adlayer of dmap on Al/Cu-terminated η2-CuAl(001) (axes b < c < a), 1.23 nm² cell, dmap: 1-dimethylamino-2-propoxide by RPBE//rev-vdW-DF2 (remark: not checked against measurements) → average formation energy ΔE_form per adsorbed species at 0.8 adsorbates/nm², with gaseous CH₄, H₂O, NH₃ and H₂ as references 4.60 eV, average formation energy ΔE_form per adsorbed species at 1.6 adsorbates/nm², with gaseous CH₄, H₂O, NH₃ and H₂ as references 4.67 eV, average formation energy ΔE_form per adsorbed species at 2.4 adsorbates/nm², with gaseous CH₄, H₂O, NH₃ and H₂ as references 4.97 eV, average formation energy ΔE_form per adsorbed species at 3.2 adsorbates/nm², with gaseous CH₄, H₂O, NH₃ and H₂ as references 5.26 eV
adlayer of CoCp on Co/Si-terminated CoSi2(110), supercell area of 1.62 nm² by rev-vdW-DF2 (remark: not checked against measurements) → mean energy of formation per adsorbate from Co(s), CH₄(g) and H₂(g) at 4.3 per nm² 5.22 eV